Calculated properties

According to ωB97M-V//r2SCAN+rVV10, Si(NMe2)4 adsorbed on α-cristobalite SiO2(101) with 4.9 single silanols per nm² (coverage 0.61 per nm², intact) (remark: the same calculation in r2SCAN+rVV10 missed its lab check) has an E_ads (negative for stable adsorption) of -0.97 eV. According to LAK on r2SCAN geometries, an H atom (of a hydroxyl; nearest O at 0.971 and 2.13 Å; its O has Ga at 1.89 Å (which has 4 O), Zn at 2.01 Å (5 O)) at interstitial H (charge +1; as a hydroxyl; nearest metals Zn at 2.2 Å, Ga at 2.4 Å, In at 2.7 Å, Ga at 2.8 Å and In at 2.9 Å) in amorphous InGaZnO4 (remark: such values missed their lab check, which had only other elements; a learned potential made the glass) has an electric quadrupole coupling constant C_Q of the ²H nucleus of 0.282 MHz and a quadrupolar asymmetry parameter η_Q of 0.04. At the HSE06 ΔSCF on r2SCAN geometries level, an O atom (of a hydroxyl; neighbours Zn at 1.99 Å (which has 5 O), Zn at 2.01 Å (4 O); H at 0.969 Å; 0.97 Å from the defect) at interstitial H (charge -1; as a hydroxyl; nearest metals Zn at 2.4 Å, Zn at 2.5 Å, Zn at 2.8 Å, In at 2.9 Å and Ga at 2.9 Å) in amorphous In-Ga-Zn-O (In:Ga:Zn = 1:3:2) (remark: a learned potential made the glass; metals trap two of the electrons, and in HSE06 such forms are almost never as stable as charge +1; without the cell's charged background, about 0.2 eV higher per unit of positive charge) shows an O 1s binding energy relative to the average for oxygen in the defect-free film of 0.83 eV. At the RPBE on rescaled r2SCAN geometries level, a freestanding NW (wire axis ∥ [2-1-10], D = 1.09 nm) of tungsten carbide in P-6m2, #187 (longitudinal transport at 300 K, one 26-atom W13C13 unit per period) (remark: not checked against measurements; functionals differ widely on its moments; its moments gain little, and may vanish with more k-points; another spin state competes) shows a ballistic quantum conductance at ΔE_F = -0.2 eV of 5.63 G₀, a ballistic quantum conductance at ΔE_F = -0.1 eV of 6.77 G₀, a ballistic quantum conductance at ΔE_F = +0.1 eV of 8.06 G₀ and a ballistic quantum conductance at ΔE_F = +0.2 eV of 8.75 G₀. According to harmonic transition-state theory on optB88-vdW//rev-vdW-DF2, the reaction CHCHCHC* → CCHCHC* + H* on W(110) (remark: the same calculation in rev-vdW-DF2 missed its lab check on barriers) has a log₁₀ of the forward rate constant k_f (s⁻¹) at 200 °C of 7.2, a log₁₀ of the forward rate constant k_f (s⁻¹) at 300 °C of 8.3, a log₁₀ of the forward rate constant k_f (s⁻¹) at 400 °C of 9.0 and a log10 of the reverse rate constant in s⁻¹ at 300 °C, per site at unit coverages of 4.5. According to r2SCAN+rVV10, CO adsorbed on fluorinated monoclinic HfO2(001), with 7.6 bridging F per nm² (coverage 0.95 per nm², intact) (remark: not checked against measurements; one of several forms of this termination; the surface is metastable, as it has a lower form) has an E_ads (negative for stable adsorption) of -0.63 eV. At the r2SCAN meta-GGA level, a B atom occupying an In lattice site in zinc-blende indium phosphide (lowest formation energy configuration for each q) shows a principal value of the isotropic elastic dipole tensor, P, for q = 0 (positive = expansive) of -15.9 eV. At the HSE06-D3(BJ)//r2SCAN+rVV10 level, the reaction O-H* + AlMe3 → O-AlMe2* + CH4 (AlMe3 = trimethylaluminium) at a full inhibitor layer of acetic acid (bound by AcOH + OH* → C2H3O2* + H2O; 5.4 per nm²) on amorphous Al2O3 with 7.2 OH per nm² (1.11 nm² cell) (remark: not checked against measurements; from a constrained structure, not a true saddle; one patch of a glass that a learned potential made; the reference layer relaxed to a lower form; the slab has a lower form) shows a TS energy relative to separated reactants of 0.12 eV, an activation barrier relative to the adsorbed state of 1.40 eV and an E_TS(inhibited) − E_TS(uninhibited), each at its best site of 1.57 eV.